crystal  space group  system  functional  volume [A^3/atom]
tetragonal NiPtCoFe₃  P4mm  +0.5% biaxial strain in the (001) plane  SevenNet-l3i5 (machine-learned potential)  11.9
hexagonal Fe₂SbTe  P6̄m2  -1.6% uniaxial strain along [0001]  PBEsol  16.7